Simulation summary

Compound, System, Theory, Remark, Result
free-standing (101) slab of polar orthorhombic (Pca21) ZrO2 with 6 cation layers, "polar axis: c, cell area: 37 Å², adsorbed H2O: 3 per face, H⁺ moved from positive to negative face: 1", r2SCAN on r2SCAN+rVV10 geometries, not checked against measurements, "surface energy (mean of both faces, relative to the crystal and free H2O at 0 K) -0.1 J/m²; energy relative to the bulk monoclinic (P21/c) phase and free H2O at 0 K -5.6 meV per cation; energy of the crystal that it was cut from relative to the bulk monoclinic (P21/c) phase 50.0 meV per cation; energy change from the bare film (per cell, taking up H2O, negative if favorable) -9.072 eV"
"hydroxylated α-Al2O3(0001), with 15.3 bridging OH per nm²", "reaction O-H* + O-Zr(NMe2)3* → (O)2Zr(NMe2)2* + HNMe2 (later ligand exchange; following O-H* + Zr(NMe2)4 → O-Zr(NMe2)3* + HNMe2; the grafted Zr is bonded to one O and two OH of the surface), 1.37 nm² cell", transition-state theory on r2SCAN+rVV10, this method missed its lab check on barriers; the products lie above the transition state, log10 of the rate constant of crossing the barrier in s⁻¹ (100 °C) 11.9; log10 of the rate constant of crossing the barrier in s⁻¹ (200 °C) 12.1; log10 of the rate constant of crossing the barrier in s⁻¹ (300 °C) 12.1; log10 of the rate constant of crossing the barrier in s⁻¹ (400 °C) 12.2
gas-phase dissociative ionization e⁻ + Mo(NtBu)Me2 → MoMe2 + NtBu⁺ (rearranged) + 2 e⁻, -, ωB97M-V//ωB97X-D3(BJ), not checked against measurements, thermochemical threshold energy at 0 K 10.43 eV
CO adsorbed on the silicon-terminated (112) face of tetragonal MoSi2 already covered with 7.3 oxygen atoms per square nanometer, slab cell with a surface area of 1.24 nm², rev-vdW-DF2, the surface itself rearranges; the layer rearranges into a lower form than its reference; the layer has a lower arrangement that the search missed; may include a further rebuilding of the surface, net Bader charge on the adsorbate -0.50 e; work function change on adsorption 0.04 eV; highest harmonic wavenumber of the adsorbate 1865 cm-1